Within r2SCAN meta-GGA, delta′-LiAl3 (Pm-3m) is found to have a shear modulus of 50 GPa and a Young's modulus of 121 GPa.
Within HSE06+D3, Pb2TeO5 (C2/c) is found to have an energy of formation of -1.14 eV/atom.
AgBiOSe (P4/nmm) was studied in HSE06 hybrid DFT, where its calculated least direct gap equals 1.44 eV.
Within a fit to the RPA's screening (on r2SCAN's bands), Ag4CdGe2S7 (Cc) is found to have an inverse range of the screening of 1.24 Å⁻¹.